| Formula | Symmetry | Theory | Result |
|---|---|---|---|
| Y2Pd5SiGe | P4mm | r²SCAN | mean atomic volume 17.4 Å3/atom |
| tetragonal Na2MgSnSe4 | I-4 | r²SCAN | elastic stiffness c13 24.03 GPa; elastic stiffness c33 20.03 GPa; elastic stiffness c44 14.15 GPa; Poisson's ratio (Voigt–Reuss–Hill average) 0.360; longitudinal wave speed cL in a polycrystal 3.061 km/s; transverse sound velocity vt of the polycrystalline aggregate 1.432 km/s |